Relaxed structures from a DFT study of these cases:
- N on O's site with added H near the interface of amorphous HfO2 on amorphous InGa3Zn2O8
- N on O's site near the interface of amorphous HfO2 on amorphous InGa3Zn2O8

They can include metastable forms and reference structures, such as a clean host or a free molecule. Learned potentials proposed many of the starting structures, and made any amorphous part.

A periodic cell (Ga30HHf40In10NO159Zn20, charge +4), relaxed in r2SCAN:
261
Lattice="11 0 0 0 11 0 0 0 25.96" pbc="T T T"
O 6.367 8.255 0.021
Ga 0.887 4.796 0.228
O 0.605 1.234 0.364
Ga 1.85 9.248 0.587
O 4.54 5.655 0.691
O 0.686 7.841 0.741
O 4.347 10.921 0.665
O 10.265 5.745 0.946
O 3.513 8.394 0.93
Zn 4.789 1.842 0.987
In 9.736 2.374 1.112
O 7.658 9.901 1.378
O 1.852 5.426 1.724
O 7.224 5.808 1.667
Zn 7.272 0.809 1.758
Zn 7.107 7.893 1.843
In 9.765 9.781 1.895
O 1.013 10.259 1.93
Ga 1.403 1.216 2.12
O 6.221 2.569 2.143
Zn 5.759 4.524 2.097
Ga 4.543 9.715 2.124
O 3.16 1.952 2.15
Ga 0.523 6.71 2.293
O 9.105 7.733 2.319
O 0.594 2.957 2.375
O 9.328 0.807 2.495
Ga 8.912 5.512 2.537
In 3.476 6.708 2.497
O 8.881 3.64 2.564
Zn 2.679 3.762 2.713
O 5.255 8.006 2.877
O 5.778 0.01 3.023
O 1.711 7.806 3.171
O 4.281 4.849 3.372
O 3.348 10.114 3.466
O 10.597 5.718 3.564
Zn 4.064 0.96 3.696
Zn 7.552 2.787 3.652
Ga 1.516 9.614 3.741
Ga 0.217 4.004 3.887
O 1.189 0.691 4.044
O 10.311 9.593 4.04
O 8.151 6.006 4.256
In 10.1 0.769 4.509
In 9.076 7.882 4.488
Ga 6.766 10.592 4.497
O 1.945 4.197 4.576
Ga 5.479 7.817 4.732
O 7.125 8.824 4.694
O 3.494 6.83 4.875
O 8.035 0.928 4.952
O 10.28 2.919 5.038
O 6.617 3.499 5.121
Ga 3.515 4.98 5.179
O 3.713 1.929 5.257
Ga 7.222 5.137 5.541
O 1.655 9.283 5.606
O 5.91 6.381 5.755
O 5.912 0.166 6.024
In 1.935 1.196 5.995
Ga 2.776 7.967 6.11
Zn 5.091 2.82 6.189
O 4.592 8.621 6.365
O 10.847 0.294 6.528
O 9.736 7.849 6.462
Zn -0.001 9.289 6.603
Ga 7.497 1.048 6.783
Ga 10.488 3.338 6.805
O 4.119 4.466 6.875
Ga 4.763 10.307 7.131
O 1.094 2.59 7.331
O 10.539 5.079 7.337
O 7.942 5.156 7.271
Zn 5.668 7.178 7.448
O 3.071 10.993 7.395
O 6.342 2.256 7.597
O 9.13 2.257 7.57
Ga 9.148 6.55 7.61
O 2.066 7.356 7.698
O 8.355 10.717 7.842
Ga 10.005 0.578 8.197
Zn 0.979 5.811 8.229
O 7.41 7.581 8.32
In 7.738 3.55 8.629
O 0.385 9.842 8.634
O 5.794 10.305 8.658
Ga 4.3 4.608 8.794
Ga 7.467 9.37 8.882
Ga 2.208 10.303 8.868
Zn 1.869 2.608 9.005
O 4.601 6.576 8.962
Zn 5.547 1.414 9.194
O 3.855 2.822 9.188
O 10.194 6.901 9.203
Ga 2.858 7.345 9.427
O 3.469 9.119 9.523
O 2.385 5.447 9.614
O 6.109 4.537 9.685
Ga 10.716 8.679 9.946
O 2.056 0.739 9.975
O 10.031 1.036 10.037
O 7.266 1.962 10.067
In 6.415 6.582 10.213
O 8.961 9.338 10.179
O 8.899 4.179 10.425
O 1.311 7.863 10.575
O 6.424 8.766 10.596
Ga 9.595 5.898 10.674
Ga 4.838 9.804 10.667
O 4.936 0.618 10.841
O 1.223 3.106 10.772
Ga 8.415 0.83 10.937
Zn 0.6 0.49 11.152
In 3.42 1.942 11.195
O 8.214 6.859 11.322
Ga 1.913 4.787 11.37
Zn 7.292 3.412 11.457
O 0.053 5.289 11.629
O 3.593 3.987 11.686
Ga 7.973 8.777 11.749
In 10.322 3.118 11.832
O 0.187 9.728 11.907
O 5.329 6.424 12.012
O 7.846 10.657 12.236
O 4.28 9.183 12.333
O 8.503 2.057 12.418
Ga 1.123 8.127 12.451
Ga 4.797 4.87 12.642
O 0.157 1.448 12.857
O 2.088 6.442 12.864
O 2.931 1.007 12.988
N 6.264 3.682 13.146
Zn 5.596 7.989 13.097
O 10.521 7.463 13.249
O 1.516 3.885 13.474
O 7.453 8.378 13.492
Zn 10.584 10.556 13.514
Zn 3.396 10.232 13.596
O 9.71 4.187 13.652
Hf 0.177 5.589 13.735
O 5.982 2.449 13.827
Hf 7.649 0.859 13.963
Hf 1.684 2.021 14.138
O 6.781 4.514 14.21
H 3.053 4.555 14.167
O 1.917 8.704 14.163
O 3.911 5.034 14.384
Zn 8.887 7.671 14.47
Hf 2.963 7.08 14.782
O 9.162 10.814 14.784
O 4.882 7.806 14.941
O 0.8 0.135 15.067
O 6.16 10.86 15.083
O 8.608 2.229 15.302
O 9.684 6.08 15.311
O 3.476 2.427 15.434
Hf 8.634 4.256 15.37
O 1.403 5.84 15.403
O 3.388 10.412 15.533
Hf 5.284 3.775 15.683
O 0.758 2.509 15.964
Hf 10.187 1.118 16.142
Hf 6.019 8.999 16.124
Hf 4.644 0.723 16.309
O 7.8 8.216 16.284
Hf 1.412 9.582 16.301
O 6.918 4.958 16.529
O 2.659 7.865 16.634
O 10.86 8.044 16.709
O 5.961 2.288 16.78
Hf 0.072 6.008 16.924
O 9.877 4.299 17.008
Hf 2.319 3.068 17.21
O 4.199 4.186 17.311
O 10.604 10.47 17.331
O 5.367 7.722 17.699
O 5.452 10.401 17.663
Hf 9.211 8.757 17.756
O 3.691 1.66 17.932
O 2.363 10.126 17.944
O 9.672 1.794 17.967
O 1.516 4.753 17.95
Hf 6.648 6.208 18.039
O 8.125 10.392 18.243
Hf 3.421 8.207 18.544
O 1.335 2.071 18.652
O 8.325 7.033 18.68
Hf 5.258 2.976 18.844
Hf 10.422 3.52 18.897
O 10.702 5.925 18.936
O 1.551 7.766 19.218
Hf 9.882 0.265 19.332
O 5.944 4.934 19.313
Hf 2.722 0.554 19.44
Hf 6.56 0.053 19.548
O 3.646 6.404 19.53
O 6.968 2.198 19.643
O 10.025 8.991 19.58
O 8.8 4.374 19.793
Hf 1.639 5.78 19.919
O 4.761 1.03 20.031
O 3.513 9.558 20.095
O 0.781 10.901 20.188
O 9.963 2.059 20.446
O 4.143 3.466 20.411
O 0.689 3.999 20.471
Hf 9.405 6.262 20.472
O 8.321 0.097 20.656
Hf 0.79 8.913 20.738
O 6.24 9.676 20.976
O 2.442 1.614 21.218
Hf 4.615 5.327 21.187
Hf 7.785 3.266 21.315
O 0.254 6.833 21.318
O 8.198 7.579 21.398
Hf 0.601 2.23 21.598
O 2.584 5.652 21.719
O 6.575 4.842 21.828
O 5.299 7.149 21.946
Hf 4.412 9.049 21.926
Hf 8.199 9.551 21.987
Hf 4.274 2.034 22.087
O 2.301 8.466 22.131
O 10.32 9.487 22.101
O 9.005 5.209 22.21
O 6.307 2.148 22.42
O 4.3 10.965 22.546
O 4.225 3.998 22.889
Hf 7.196 6.549 22.904
O 8.752 2.679 22.997
Hf 1.648 6.766 23.145
O 0.504 3.414 23.177
O 0.485 0.878 23.258
O 7.229 8.588 23.541
O 8.724 10.67 23.656
Hf 9.663 4.311 23.941
O 0.337 8.171 24.022
O 4.312 8.883 24.04
Hf 10.745 10.139 23.958
O 3.213 1.687 24.054
Hf 7.156 2.091 24.404
O 5.842 5.903 24.43
O 3.143 6.336 24.389
O 0.332 5.731 24.5
O 8.624 6.315 24.511
Hf 3.948 10.823 24.596
O 6.095 0.229 24.658
Hf 1.297 2.151 24.702
Hf 4.168 4.423 24.837
O 1.927 10.22 24.985
O 8.048 3.81 25.107
Hf 7.5 9.894 25.239
O 5.444 2.921 25.355
Hf 10.197 7.277 25.442
Hf 4.676 7.401 25.391
O 2.354 3.788 25.501
O 10.7 3.433 25.555
O 9.629 9.308 25.636
Zn 7.248 5.418 25.778
O 8.203 1.181 25.921

A periodic cell (Ga30HHf40In10NO159Zn20, charge +4), relaxed in r2SCAN:
261
Lattice="11 0 0 0 11 0 0 0 25.96" pbc="T T T"
O 6.362 8.252 0.016
Ga 0.884 4.796 0.211
O 0.586 1.217 0.353
Ga 1.846 9.241 0.579
O 4.538 5.651 0.686
O 0.68 7.837 0.74
O 4.353 10.911 0.659
O 10.26 5.744 0.94
O 3.51 8.385 0.92
Zn 4.789 1.833 0.974
In 9.727 2.366 1.098
O 7.654 9.893 1.375
O 1.844 5.419 1.712
O 7.221 5.799 1.658
Zn 7.266 0.798 1.754
Zn 7.103 7.884 1.832
In 9.76 9.774 1.89
O 1.009 10.247 1.928
Ga 1.391 1.2 2.107
O 3.149 1.939 2.127
O 6.216 2.563 2.14
Zn 5.752 4.516 2.073
Ga 4.544 9.703 2.112
Ga 0.518 6.702 2.288
O 9.096 7.729 2.319
O 0.587 2.94 2.365
O 9.322 0.802 2.493
Ga 8.908 5.514 2.527
In 3.472 6.701 2.467
O 8.894 3.639 2.561
Zn 2.659 3.748 2.681
O 5.253 7.994 2.868
O 5.774 0.001 3.02
O 1.712 7.791 3.169
O 4.269 4.84 3.348
O 3.346 10.098 3.454
Zn 7.558 2.786 3.634
O 10.589 5.713 3.559
Zn 4.049 0.945 3.667
Ga 1.518 9.599 3.739
Ga 0.196 3.992 3.866
O 1.185 0.679 4.037
O 10.303 9.586 4.042
O 8.139 6.004 4.247
In 10.095 0.761 4.503
In 9.056 7.882 4.485
Ga 6.755 10.591 4.501
O 1.929 4.18 4.551
Ga 5.459 7.805 4.721
O 7.104 8.823 4.71
O 3.496 6.824 4.876
O 8.031 0.92 4.955
O 10.28 2.913 5.04
O 6.639 3.493 5.114
Ga 3.496 4.968 5.128
O 3.702 1.929 5.219
Ga 7.22 5.141 5.541
O 1.654 9.268 5.607
O 5.908 6.384 5.765
O 5.897 0.193 6.021
In 1.926 1.215 5.977
Zn 5.12 2.769 6.12
Ga 2.766 7.946 6.12
O 4.578 8.636 6.356
O 10.852 0.295 6.524
O 9.731 7.84 6.453
Zn 10.99 9.283 6.588
Ga 7.493 1.06 6.783
Ga 10.485 3.348 6.803
O 4.115 4.415 6.8
Ga 4.753 10.321 7.128
O 1.098 2.604 7.327
O 7.954 5.15 7.262
O 3.068 0.026 7.386
O 10.543 5.073 7.378
Zn 5.699 7.259 7.429
O 6.328 2.267 7.604
O 9.122 2.258 7.561
Ga 9.149 6.549 7.61
O 2.049 7.337 7.705
O 8.346 10.722 7.832
Ga 9.999 0.573 8.183
Zn 0.947 5.824 8.32
O 7.423 7.593 8.315
In 7.75 3.553 8.641
Ga 4.388 4.67 8.625
O 0.358 9.823 8.626
O 5.789 10.305 8.653
Ga 2.179 10.3 8.826
O 4.585 6.605 8.901
Ga 7.468 9.381 8.881
Zn 1.893 2.719 8.98
Zn 5.528 1.476 9.208
O 10.183 6.903 9.217
O 3.863 2.972 9.301
Ga 2.846 7.356 9.435
O 3.449 9.132 9.489
O 6.096 4.585 9.589
O 2.367 5.493 9.703
O 1.963 0.747 9.91
O 9.998 1.045 10.014
Ga 10.705 8.677 9.969
O 7.235 1.998 10.103
In 6.39 6.597 10.203
O 8.949 9.348 10.183
O 8.888 4.168 10.434
O 1.31 7.879 10.591
O 6.412 8.771 10.576
Ga 4.83 9.816 10.622
Ga 9.557 5.895 10.68
O 4.841 0.638 10.771
O 1.331 3.13 10.789
H 4.133 4.002 10.835
Ga 8.398 0.846 10.939
Zn 0.524 0.426 11.106
In 3.256 1.83 11.213
O 8.181 6.862 11.312
Zn 7.356 3.411 11.528
Ga 1.885 4.856 11.461
O -0.001 5.28 11.629
O 3.722 4 11.73
Ga 7.954 8.792 11.744
In 10.386 3.115 11.88
O 0.141 9.693 11.904
O 5.288 6.443 11.989
O 7.785 10.676 12.22
O 4.28 9.219 12.291
O 8.557 2.045 12.428
Ga 1.131 8.109 12.47
O 0.209 1.403 12.818
O 2.095 6.375 12.84
Ga 4.836 4.981 12.87
O 2.968 0.993 13.056
Zn 5.579 8.028 13.086
N 6.286 3.687 13.167
O 1.426 3.843 13.323
O 10.527 7.442 13.262
O 7.453 8.376 13.478
Zn 10.607 10.555 13.524
Zn 3.398 10.174 13.635
O 9.701 4.168 13.685
O 5.999 2.451 13.837
Hf 0.155 5.572 13.756
Hf 7.653 0.858 13.974
Hf 1.701 2.054 14.146
O 1.958 8.652 14.139
O 6.851 4.493 14.225
O 4.15 5.228 14.547
Zn 8.874 7.665 14.48
Hf 3.007 6.973 14.809
O 9.167 10.804 14.775
O 4.856 7.949 14.925
O 0.809 0.131 15.062
O 6.169 10.876 15.082
O 8.615 2.211 15.318
O 9.676 6.072 15.328
O 3.473 2.46 15.432
Hf 8.636 4.239 15.407
O 1.388 5.788 15.403
O 3.369 10.438 15.559
Hf 5.254 3.841 15.69
O 0.757 2.519 15.946
Hf 10.198 1.103 16.142
Hf 6.029 9.026 16.139
Hf 4.659 0.759 16.291
O 7.813 8.221 16.271
Hf 1.439 9.564 16.285
O 6.921 4.971 16.549
O 2.664 7.823 16.635
O 10.871 8.036 16.703
O 5.95 2.308 16.808
Hf 0.077 6.005 16.934
O 9.89 4.293 17.031
Hf 2.323 3.077 17.209
O 4.19 4.189 17.347
O 10.609 10.458 17.326
O 5.373 7.731 17.7
Hf 9.221 8.751 17.745
O 5.455 10.429 17.659
O 3.677 1.652 17.923
O 9.679 1.786 17.965
O 1.521 4.754 17.962
O 2.352 10.093 17.951
Hf 6.647 6.213 18.055
O 8.127 10.382 18.235
Hf 3.421 8.193 18.54
O 1.328 2.069 18.643
O 8.335 7.029 18.676
Hf 5.263 2.967 18.834
Hf 10.433 3.508 18.904
O 10.709 5.919 18.946
O 1.554 7.753 19.226
Hf 9.884 0.256 19.327
O 5.953 4.926 19.325
Hf 2.723 0.542 19.427
Hf 6.561 0.051 19.538
O 3.654 6.395 19.531
O 6.974 2.189 19.647
O 10.029 8.984 19.576
O 8.808 4.368 19.802
Hf 1.645 5.77 19.923
O 4.762 1.027 20.022
O 3.52 9.551 20.089
O 0.782 10.896 20.186
O 9.967 2.048 20.447
O 4.141 3.46 20.409
O 0.697 3.988 20.48
Hf 9.41 6.258 20.472
O 8.325 0.089 20.648
Hf 0.79 8.908 20.733
O 6.242 9.673 20.968
O 2.445 1.598 21.209
Hf 4.621 5.316 21.182
Hf 7.784 3.258 21.308
O 0.257 6.827 21.326
O 8.196 7.575 21.392
Hf 0.606 2.216 21.594
O 2.592 5.649 21.722
O 6.578 4.833 21.834
O 5.303 7.143 21.943
Hf 4.417 9.044 21.915
Hf 8.198 9.547 21.98
Hf 4.275 2.028 22.074
O 2.302 8.465 22.128
O 10.318 9.48 22.099
O 9.007 5.214 22.215
O 6.306 2.139 22.419
O 4.302 10.959 22.54
O 4.226 3.988 22.885
Hf 7.199 6.544 22.898
O 8.752 2.674 22.992
Hf 1.649 6.767 23.137
O 0.504 3.401 23.177
O 0.488 0.868 23.254
O 7.229 8.585 23.538
O 8.722 10.668 23.652
Hf 9.664 4.302 23.934
O 0.339 8.17 24.023
O 4.311 8.877 24.032
Hf 10.741 10.136 23.953
O 3.212 1.681 24.05
Hf 7.155 2.085 24.396
O 5.84 5.895 24.426
O 3.14 6.327 24.388
O 0.331 5.727 24.492
O 8.62 6.312 24.512
Hf 3.948 10.818 24.587
O 6.094 0.225 24.653
Hf 1.295 2.142 24.699
Hf 4.164 4.416 24.828
O 1.93 10.217 24.984
O 8.053 3.8 25.107
Hf 7.497 9.889 25.232
O 5.446 2.919 25.353
Hf 10.195 7.272 25.434
Hf 4.676 7.396 25.375
O 2.353 3.779 25.499
O 10.701 3.429 25.552
O 9.624 9.302 25.634
Zn 7.25 5.409 25.768
O 8.197 1.172 25.919

A periodic cell (Ga30HHf40In10NO159Zn20, charge +4), relaxed in r2SCAN:
261
Lattice="11 0 0 0 11 0 0 0 25.96" pbc="T T T"
O 6.364 8.254 0.015
Ga 0.884 4.795 0.223
O 0.598 1.231 0.359
Ga 1.847 9.247 0.581
O 4.538 5.654 0.693
O 0.677 7.845 0.746
O 4.345 10.918 0.662
O 10.264 5.745 0.946
O 3.509 8.392 0.928
Zn 4.786 1.84 0.979
In 9.73 2.372 1.105
O 7.655 9.898 1.373
O 1.848 5.424 1.722
O 7.221 5.803 1.664
Zn 7.269 0.806 1.753
Zn 7.103 7.89 1.834
In 9.762 9.777 1.887
O 1.014 10.259 1.928
Ga 1.399 1.213 2.111
O 3.156 1.949 2.144
O 6.214 2.566 2.144
Zn 5.752 4.521 2.086
Ga 4.538 9.713 2.119
Ga 0.522 6.709 2.292
O 9.096 7.73 2.319
O 0.592 2.955 2.37
O 9.327 0.803 2.489
Ga 8.909 5.512 2.533
In 3.475 6.701 2.486
O 8.881 3.639 2.563
Zn 2.672 3.757 2.709
O 5.254 8.002 2.872
O 5.777 0.005 3.021
O 1.711 7.802 3.174
O 4.276 4.838 3.372
O 3.348 10.114 3.467
Zn 7.545 2.791 3.647
O 10.593 5.718 3.564
Zn 4.07 0.964 3.686
Ga 1.517 9.613 3.735
Ga 0.208 4 3.879
O 1.186 0.689 4.04
O 10.306 9.59 4.036
O 8.148 6.002 4.258
In 10.095 0.761 4.503
In 9.069 7.881 4.484
Ga 6.76 10.586 4.496
O 1.936 4.191 4.576
Ga 5.475 7.806 4.723
O 7.117 8.819 4.701
O 8.028 0.923 4.945
O 3.497 6.821 4.864
O 10.272 2.911 5.029
O 6.629 3.492 5.137
O 3.719 1.945 5.242
Ga 3.508 4.97 5.175
Ga 7.225 5.137 5.548
O 1.651 9.283 5.603
O 5.902 6.372 5.754
O 5.906 0.163 6.026
In 1.939 1.21 5.975
Ga 2.764 7.956 6.087
Zn 5.088 2.831 6.193
O 4.578 8.618 6.36
O 10.844 0.291 6.528
O 9.732 7.846 6.456
Zn 10.996 9.285 6.599
Ga 7.488 1.059 6.77
Ga 10.481 3.324 6.794
O 4.103 4.472 6.887
Ga 4.756 10.303 7.129
O 1.099 2.597 7.313
O 10.547 5.067 7.324
O 7.948 5.155 7.28
O 3.072 0.012 7.382
Zn 5.634 7.184 7.433
O 6.333 2.256 7.601
O 9.119 2.253 7.563
Ga 9.18 6.531 7.599
O 2.055 7.311 7.664
O 8.34 10.714 7.822
Ga 9.988 0.569 8.185
Zn 1.003 5.744 8.226
O 7.389 7.582 8.297
In 7.733 3.547 8.636
O 0.389 9.814 8.627
O 5.786 10.286 8.665
Ga 4.27 4.611 8.813
Ga 2.198 10.312 8.843
Ga 7.473 9.367 8.854
Zn 1.869 2.588 8.989
O 4.592 6.598 8.984
Zn 5.531 1.427 9.2
O 3.856 2.815 9.204
O 10.193 6.89 9.204
Ga 2.826 7.347 9.384
O 3.458 9.117 9.479
O 2.409 5.419 9.61
O 6.096 4.559 9.687
O 2.049 0.73 9.967
O 10.009 1.003 10.018
Ga 10.737 8.667 9.963
O 7.239 1.983 10.077
In 6.449 6.589 10.138
O 8.959 9.299 10.149
O 8.901 4.16 10.42
O 1.34 7.834 10.572
O 6.412 8.733 10.6
Ga 4.837 9.796 10.614
O 1.213 3.099 10.734
Ga 9.585 5.878 10.663
O 4.924 0.601 10.835
Ga 8.401 0.858 10.937
Zn 0.58 0.47 11.13
In 3.41 1.93 11.201
O 8.174 6.813 11.309
Ga 1.9 4.753 11.393
Zn 7.288 3.437 11.472
O 0.051 5.316 11.612
O 3.603 3.987 11.71
Ga 7.995 8.775 11.713
H 4.301 6.907 11.833
In 10.353 3.12 11.876
O 0.18 9.682 11.867
O 5.147 6.47 12.044
O 7.835 10.659 12.214
O 4.256 9.121 12.279
O 8.504 2.072 12.415
Ga 1.159 8.097 12.46
O 0.152 1.395 12.835
O 2.163 6.402 12.844
Ga 4.663 4.828 12.85
O 2.932 0.976 12.984
N 6.263 3.73 13.153
Zn 5.667 8.194 13.197
O 1.359 3.818 13.335
O 10.55 7.453 13.252
O 7.527 8.348 13.447
Zn 10.588 10.529 13.492
O 9.669 4.214 13.641
Zn 3.358 10.176 13.591
Hf 0.179 5.568 13.733
O 5.987 2.48 13.827
Hf 7.658 0.877 13.958
Hf 1.691 2.028 14.118
O 1.969 8.664 14.142
O 6.836 4.524 14.201
Zn 8.932 7.69 14.508
O 4.162 5.247 14.563
Hf 3.021 6.983 14.821
O 9.16 10.808 14.762
O 0.796 0.116 15.041
O 4.883 7.98 14.967
O 6.171 10.876 15.071
O 8.623 2.225 15.293
O 9.697 6.071 15.318
O 3.477 2.463 15.409
Hf 8.636 4.257 15.378
O 1.402 5.799 15.392
O 3.361 10.463 15.532
Hf 5.271 3.858 15.69
O 0.762 2.501 15.934
Hf 10.197 1.102 16.125
Hf 6.05 9.053 16.199
Hf 4.652 0.777 16.265
O 7.832 8.233 16.262
Hf 1.445 9.571 16.274
O 6.93 4.982 16.539
O 2.672 7.833 16.642
O 10.876 8.037 16.691
O 5.954 2.314 16.799
Hf 0.085 6.001 16.923
O 9.893 4.292 17.011
Hf 2.322 3.078 17.189
O 4.192 4.191 17.343
O 10.608 10.46 17.318
O 5.39 7.745 17.734
Hf 9.234 8.751 17.747
O 5.447 10.457 17.664
O 3.676 1.657 17.908
O 2.358 10.101 17.943
O 9.676 1.785 17.952
O 1.521 4.753 17.953
Hf 6.653 6.21 18.06
O 8.116 10.371 18.228
Hf 3.418 8.197 18.549
O 1.33 2.074 18.631
O 8.338 7.031 18.675
Hf 5.256 2.966 18.83
Hf 10.43 3.509 18.891
O 10.708 5.922 18.936
O 1.552 7.756 19.226
Hf 9.886 0.259 19.318
O 5.955 4.923 19.324
Hf 2.72 0.552 19.418
Hf 6.56 0.059 19.54
O 3.651 6.394 19.53
O 6.97 2.192 19.645
O 10.034 8.988 19.576
O 8.807 4.37 19.796
Hf 1.642 5.77 19.92
O 4.755 1.033 20.016
O 3.511 9.557 20.094
O 0.782 10.9 20.177
O 9.969 2.049 20.435
O 4.14 3.464 20.409
O 0.692 3.991 20.471
Hf 9.412 6.259 20.47
O 8.328 0.089 20.641
Hf 0.795 8.914 20.735
O 6.239 9.682 20.972
O 2.44 1.605 21.205
Hf 4.617 5.319 21.184
Hf 7.779 3.266 21.307
O 0.257 6.829 21.322
O 8.197 7.578 21.391
Hf 0.601 2.221 21.592
O 2.588 5.65 21.72
O 6.574 4.839 21.835
O 5.301 7.148 21.942
Hf 4.415 9.049 21.92
Hf 8.199 9.55 21.978
Hf 4.27 2.033 22.075
O 2.302 8.466 22.132
O 10.321 9.483 22.098
O 9.004 5.216 22.212
O 6.303 2.144 22.417
O 4.299 10.965 22.541
O 4.223 3.993 22.887
Hf 7.196 6.55 22.899
O 8.749 2.679 22.988
Hf 1.648 6.766 23.14
O 0.501 3.408 23.174
O 0.485 0.873 23.254
O 7.227 8.589 23.535
O 8.722 10.669 23.65
Hf 9.662 4.307 23.934
O 3.209 1.686 24.049
O 0.338 8.17 24.024
O 4.311 8.883 24.036
Hf 10.742 10.137 23.952
Hf 7.153 2.09 24.396
O 5.838 5.901 24.429
O 3.14 6.333 24.39
O 0.331 5.729 24.497
O 8.62 6.317 24.512
Hf 3.946 10.823 24.59
O 6.092 0.229 24.655
Hf 1.294 2.15 24.698
Hf 4.165 4.421 24.831
O 1.927 10.219 24.982
O 8.047 3.808 25.101
Hf 7.497 9.892 25.231
O 5.443 2.921 25.354
Hf 10.196 7.274 25.437
Hf 4.673 7.401 25.384
O 2.352 3.785 25.5
O 10.697 3.433 25.553
O 9.625 9.305 25.632
Zn 7.247 5.415 25.773
O 8.198 1.18 25.917
